DFT results

Crystal & Space group & Case & Method & Remark & Result \\
\hline
Zn$_3$Cu$_2$AuHf$_3$(10-10) surface & No. 189 & 6.0 Å thick film & r2SCAN meta-GGA & - & electron work function 3.92 eV \\
ZrPtGe & Pnma & (010) surface, 7.9 Å film & DFT (PBEsol) & - & electron work function 4.43 eV \\
Mo$_3$Ta$_4$(001) surface & No. 12 & 14.1 Å thick film & DFT (PBEsol) & - & electron work function 3.96 eV \\
TiHf$_2$C$_3$ & No. 164 & - & r2SCAN+SOC & - & electronic density of states near the Fermi level (within about 0.4 eV) 0.137 states/eV per atom \\
RuSc$_6$P$_2$ & No. 189 & - & MACE-MPA-0 (machine-learned potential) & - & elastic constant C$_{44}$ 63.97 GPa; Voigt-Reuss-Hill Poisson ratio ν$_{VRH}$ 0.297; longitudinal sound velocity v$_l$ (polycrystalline) 6.023 km/s; polycrystalline transverse sound velocity 3.236 km/s; Debye characteristic temperature from elastic data 401.7 K \\
CrP & - & (100)-oriented film, about 9 Å thick, with vanadium in place of the outermost chromium & DFT (PBEsol) & - & calculated E$_{gap}$ 0.00 eV \\
Au$_2$EuGe$_2$ & No. 69 & - & DFT (PBEsol) & - & electronic density of states near the Fermi level (within about 0.4 eV) 1.539 states/eV per atom; degree of spin polarisation around E$_F$ 80.17 %; largest on-site spin moment 6.509 μB \\
Zn$_2$Sr$_4$SbP$_3$ & No. 8 & - & AM05 & - & directional harmonic mean hole mass ⟨1/m$_h$*⟩⁻¹ 0.377 m_e \\
MoTa$_3$ & No. 2 & neutral vacancy on the Ta sublattice (VTa) (site 3 of 3), 32-atom supercell & r2SCAN+SOC & - & electronic density of states near the Fermi level (within about 0.4 eV) 0.973 states/eV per atom \\
InAu$_4$Sc$_2$Mg & - & (11-20)-oriented film, approx. thickness: 12 Å, orientation: {110} (parent cubic basis), substitution: Ga for outermost In & HSEsol & - & electron work function 4.03 eV \\
Sn5Ge9Si2 & Cm & neutral Sn vacancy (site 5 of 5), 48-atom cell, from the pure elements & DFT-LDA & doubtful & formation energy 2.19 eV \\
PtCoO2 & R-3m & - & HSE03 & - & electronic density of states near the Fermi level (within about 0.4 eV) 0.097 states/eV per atom \\
RbK5As2 & P3m1 & - & PET-OMAD-S (machine-learned potential) & - & lowest ω$_{opt}$(Γ) (< 0 if imaginary) 42.30 1/cm \\
rhombohedral NbLiO$_3$ & No. 161 & Ga at the Li position (GaLi), 1 out of 8 & BEEF-vdW & doubtful: the cell isn't fully relaxed & net spin magnetisation per cell 1.408 μB; largest on-site spin moment 0.293 μB \\
Cd$_{12}$Gd$_3$La & No. 187 & - & HISS & - & calculated E$_{gap}$ 0.00 eV \\
MoUC$_2$(100) surface & No. 62 & 11.2 Å thick film & HSE06 hybrid DFT & - & electron work function 3.81 eV \\
AuRh$_2$Y$_4$(10-11) surface & No. 166 & 12.4 Å thick film & DFT (PBEsol) & - & surface energy σ 1.29 J/m² \\
Pb$_2$K$_2$AsSb & No. 156 & neutral Sb antisite on the Pb site (SbPb) (next to 3 Sb), 24-atom supercell, referenced to the pure elements & PBEsol+D3(BJ) & doubtful: it includes the strain energy of another functional's geometry & formation energy 0.26 eV \\
CdSiN$_2$(010) surface & No. 33 & 6.7 Å thick film & r2SCAN meta-GGA & - & E$_{vac}$ − E$_{VBM}$ 5.75 eV \\
CuAl(010) surface & No. 11 & 6.0 Å thick film & HSE12 & doubtful: it includes the strain energy of another functional's geometry & surface energy σ 1.32 J/m² \\
CuPt$_3$Y$_2$ & No. 194 & Zr at the Y position (ZrY), 1 out of 12 & DFT (PBEsol) & - & ΔE$_{sub}$ 0.80 eV \\
AgRhMg$_6$(100) surface & No. 139 & 9.1 Å thick film & HSE06 hybrid DFT & - & electronic density of states near the Fermi level (within about 0.2 eV) 0.399 states/eV per atom \\
La$_3$Te$_2$S & No. 164 & P at the Te position (PTe), 1 out of 8 & BEEF-vdW & - & electronic density of states near the Fermi level (within about 0.4 eV) 0.723 states/eV per atom \\
InB3N4 & P3m1 & (11-20) surface, 4.1 Å film & HSE12s & doubtful: this k-mesh is coarse for a metal & E$_{vac}$ − E$_{VBM}$ 5.63 eV \\